Calculated properties

1. reaction FSO3H(g) + e⁻ → SO2(OH)⁺(g) + F(g) + 2e⁻, parent molecule: fluorosulfonic acid: ωB97M-V//ωB97X-D3(BJ) (remark: not checked against measurements) thermochemical threshold Eth(0 K) 14.11 eV
2. InGaZnO4 (amorphous, quench rate = 270 K/ps), O atom (bonded to 1 In and 2 Ga; 2.71 Å from the defect) at an O vacancy holding one H (charge +1; as H on metal; the missing O was bonded to 1 In, 1 Ga and 2 Zn; nearest metals Zn at 1.6 Å, In at 2.2 Å, Zn at 2.6 Å, Ga at 3.1 Å and In at 3.4 Å): DFT-r2SCAN (remark: such values missed their lab check; a learned potential made the glass; includes a lasting rearrangement of the glass) ¹⁷O NMR quadrupolar coupling parameter C_Q 5.10 MHz, ηQ 0.89
3. pseudomorphic Fe overlayer on bare TiN(111)-Ti, 3 ML coverage: r2SCAN+rVV10 (remark: the slab's magnetism may be an artefact) WF 4.06 eV, min. distance, first deposited layer to substrate titanium atoms 2.72 Å, q_Bader per atom (first layer) -0.44 e, layer-resolved Hirshfeld spin moment per atom of the top layer, absolute value 3.21 μB, top-layer d-band center, εd − EF -1.28 eV
4. gaseous Si(NMe2)2(OMe), name: bis(dimethylamido)(methoxo)silicon: binary-encounter-Bethe (BEB) theory on Hartree-Fock orbitals with an ωB97M-V threshold (remark: not checked against measurements) Maxwellian electron-impact ionization rate coefficient at Te = 2 eV 9.1e-16 m³/s, Maxwellian electron-impact ionization rate coefficient at Te = 3 eV 5.3e-15 m³/s, Maxwellian electron-impact ionization rate coefficient at Te = 5 eV 3e-14 m³/s, Maxwellian electron-impact ionization rate coefficient at Te = 10 eV 1.5e-13 m³/s
5. SiH2(NEt2)2 adsorbed on bare Co(0001), coverage 0.68 per nm², reacted: split into SiC8H21N2 (on Co) and H (on Co), 1 Si-H bond opened: r2SCAN+rVV10 (remark: this method missed its lab check; other products may be lower) reaction energy for chemisorption from the gas, with reaction at the surface (negative = exothermic) -3.18 eV
6. the intrinsic stacking fault on (111) in a random zinc-blende ZnSe0.5Te0.5 alloy, without segregation: HSE06 on r2SCAN geometries (remark: the same calculation in r2SCAN missed its lab check) fault energy 15.0 mJ/m²
7. Sb_Si at the (113) twin boundary in C54 TiSi2, Γ = 1/0.72 atoms/nm², orthorhombic axes labelled so that a < b < c: RPBE (remark: not checked against measurements) lowest segregation energy, referenced to a substitutional site in bulk TiSi2 (negative values favour segregation) -0.82 eV
8. adsorbed BCl + adsorbed H → adsorbed HCl + adsorbed B over Ni(111): r2SCAN+rVV10//rev-vdW-DF2 (remark: not checked against measurements) energy of reaction with all species adsorbed separately 2.17 eV
9. gas-phase ion-pair formation e⁻ + triaz → (CH3)2CHNN⁻ (as loosely held pieces) + NiPr⁺ (rearranged) + e⁻, parent molecule: the neutral radical of the 1,3-diisopropyltriazenido ligand: ωB97M-V//ωB97X-D3(BJ) (remark: not checked against measurements) thermochemical threshold Eth(0 K) 7.43 eV
10. monoclinic HfO2 (P21/c), interstitial C, charge +1, spin 1/2, about C1 symmetry, nucleus: O with 4 Hf at 2.08 to 2.24 Å, 2.54 Å from the atom with the most spin: r2SCAN on HSE06 geometries nuclear quadrupole coupling constant of ¹⁷O -1.05 MHz, net unpaired spin inside the atomic Voronoi polyhedron 0.021 electrons
11. the gas-phase dissociative ionization e⁻ + GaHEt2 → GaEt2⁺ + H + 2 e⁻: ωB97M-V//ωB97X-D3(BJ) (remark: not checked against measurements) thermochemical threshold Eth(0 K) 9.16 eV
12. Cr3Si-type Mo3Os, r2SCAN-relaxed structure: DFT-PBEsol ρ₀λ product (constant mean free path approximation) 7.74 ×10⁻¹⁶ Ω m²